With r²SCAN+rVV10, we obtain for Bi2Cu2InO4Te2 (space group I4/mmm, #139) a states at Fermi level with spin-orbit coupling of 0.16 per eV per atom.

Calculations on EuRhAl4Si2 (space group P4/mmm, #123) with r²SCAN yield a mean Bader basin volume (Eu) of 19.2 Å³, a mean Bader basin volume (Rh) of 36.6 Å³, a mean Bader basin volume (Al) of 8.0 Å³ and a mean Bader basin volume (Si) of 27.7 Å³.